DFT results

PbZn4GeO8 in F-43m, #216 by r²SCAN → volume 11.3 Å³ per atom
Ag2IrY3 in P-3m1, #164 by r²SCAN → volume 22.2 Å³ per atom
AgCuNb in P63/mmc, #194 by r2SCAN-L → volume 15.6 Å³ per atom
TiMn2CdO6 in R3, #146 by HSE06 → volume 10.9 Å³ per atom
V2PdO6 in C2/m, #12 by r²SCAN → volume 14.9 Å³ per atom
MoSi2-type AlAu2 in I4/mmm, #139, (001) in-plane biaxial strain of +0.5% by HSE12 → volume 16.4 Å³ per atom
LaSi2TaO8 in I-4m2, #119 by PBEsol → volume 11.7 Å³ per atom
Y3CuSnS7 in P63 by r²SCAN → volume 21.4 Å³ per atom